Compound & Space group & Case & measured & Theory & Remark & Result \\
\hline
rhombohedral Bi$_{2}$O$_{3}$ & #167 & - & Bi2O3 (P21/c): refractive index 2.45 (at 589 nm) & r2SCAN+D4 & - & lowest ω$_{opt}$(Γ) (< 0 if imaginary) 76.99 1/cm; direction-averaged optical dielectric constant 6.399; long-wavelength index of refraction (isotropic average) 2.530; optical anisotropy Δn (n$_{e}$ − n$_{o}$) -0.004 \\
CsInTe & P3m1 & - & - & RPA@r2SCAN & - & ΔH$_{f}$ -0.71 eV per atom \\
Mg2Zn3S3Te2 & R3m & +1% uniaxial strain along [1-100] & - & PBEsol & - & lowest ω$_{opt}$(Γ) (< 0 if imaginary) 27.18 1/cm \\
HfIr2Si2 & I4/mmm & - & - & PET-OMat-S (machine-learned potential) & without LO-TO splitting & highest phonon wavenumber at q = 0 (without LO–TO splitting) 574 1/cm \\
B5P2As2Sb & R3m & - & - & PBEsol & - & compression modulus 140 GPa \\
tetragonal ZrYAs & #129 & - & - & PBEsol & - & compression modulus 101 GPa \\
orthorhombic AlYO$_{3}$ & #62 & at a pressure of 6 GPa & AlYO3 (orthorhombic, Pnma) at ambient pressure: static permittivity 16 (at 1 MHz) & r2SCAN & - & low-frequency dielectric constant 15.7 \\
In2GaAlAsP3 & Cm & - & - & PBEsol & - & ω$_{max}$(Γ) of the simulation cell 404.4 1/cm; E$_{mix}$ (ref. In$_{2}$GaAlAs$_{4}$ and In$_{2}$GaAlP$_{4}$, both Cm) 1.278 meV/atom \\
rhombohedral ordered Sn$_{0.375}$Si$_{0.625}$ & #160 & at a pressure of 4 GPa & - & PBEsol & - & electronic density of states near the Fermi level (within about 0.2 eV) 0.055 states/eV per atom \\
HfThBr8 & I-4m2 & on the lattice of HfThCl8 & - & CAM-B3LYP+SOC & without LO-TO splitting & highest phonon wavenumber at q = 0 (without LO–TO splitting) 279 1/cm \\
monoclinic Hg$_{2}$Cd$_{2}$SeS$_{2}$Te & #6 & - & - & r2SCAN & - & mean Se–neighbor distance (4 nearest neighbors) 2.680 Å; mean S–neighbor distance (4 nearest neighbors) 2.577 Å \\
orthorhombic Ni$_{5}$Mn & #65 & - & - & LDA & - & electronic density of states near the Fermi level (within about 0.2 eV) 1.403 states/eV per atom; spin polarisation of the electronic states near the Fermi level -15.25 %; maximum spin magnetic moment on a single atom 2.932 μ_B \\